Q: What does PBEsol give for YGa<sub>3</sub>Al<sub>2</sub>N<sub>6</sub> (space group No. 156)?
A: The crystal density is 5.022 g cm⁻³, the mean nearest-neighbour (NN) spacing is 1.948 Å, the cell parameter a is 3.233 Å, the unit-cell parameter c is 15.93 Å and the ⟨d<sub>NN</sub>⟩ (Y site, 4-fold coordination) is 2.166 Å.